Simulation summary

compound & symmetry & case & functional & remark & result \\
\hline
ScHfTaO6 & P-31c & -1.5% biaxial strain in the (0001) plane & r²SCAN & - & V/N 11.9 Å³/atom \\
SnCu2As2 & I-42d & - & r²SCAN & - & optical reflectivity at a wavelength of 589 nm 52.15 %; refractive index n (λ = 589 nm) 4.818; extinction coefficient k at 589 nm 2.534; refractive index n (λ = 193 nm) 1.332; extinction coefficient k at 193 nm 2.483 \\
Pb5In7 & Pmm2 & - & WC & - & DOS within ~0.4 eV of EF 0.463 states/eV per atom \\
Sn2SrSe3 & Immm & - & revTPSS & - & V/N 28.5 Å³/atom \\
SnGe8Si3 & P3m1 & - & r²SCAN & - & V/N 23.0 Å³/atom \\
SbNO & I212121 & -4.5% uniaxial strain along [001] & HSE06 & - & V/N 20.3 Å³/atom \\
AlCoMg2 & P63/mmc & using the Mg2PtAl cell parameters & LDA & - & DOS within ~0.2 eV of EF 0.839 states/eV per atom \\
Mo15Ta & Pm-3m & biaxially strained by +1% in the (001) plane & PBEsol & - & DOS within ~0.4 eV of EF 0.608 states/eV per atom; ⟨σ∥⟩ (tension positive) 5.371 GPa \\
ZnCo2W & P4/mmm & - & PET-OMat-S (machine-learned potential) & - & shear modulus (VRH average) 95.80 GPa; Hill-averaged Young's modulus 248.1 GPa; elastic tensor component C11 339.4 GPa; elastic tensor component C12 131.9 GPa; elastic tensor component C13 157.5 GPa; elastic tensor component C33 252.3 GPa \\
TaRbP2O8 & C2/m & uniaxially strained by +0.5% along [001] & PBEsol & doubtful & direction-averaged hole mass mh (harmonic mean) 3.294 m₀ \\
CdMnAu2 & Fm-3m & - & r²SCAN+SOC & - & DOS within ~0.2 eV of EF 0.350 states/eV per atom; max. atomic spin moment ms 4.200 μB; maximum absolute site-resolved orbital moment m_orb 0.016 μB \\
Ni2Au3Sr & P6/mmm & - & MS1 & - & E_form -0.32 eV atom⁻¹ \\